First-principles data

FN3Ti3 [#123] (double counting: following, bands: r2scan, kelvin: 600, wavelength: 633) was studied in r²SCAN+DMFT at 600 K with no U on the anions, paramagnetic, from the conductivity under 0.5 eV, where its DMFT plasma frequency from the optical conductivity below 0.5 eV equals 4.58 eV.